First-principles data

When Ba3AuIn (space group Pnma) is calculated with r²SCAN, the V/N is 40.8 Å³/atom.
We ran r2SCAN+rVV10 on the (201) surface of SrTa2O6 (space group Pnma) and found that its electron affinity (semilocal DFT) is 2.65 eV and its E_vac − E_VBM (semilocal DFT) is 6.52 eV.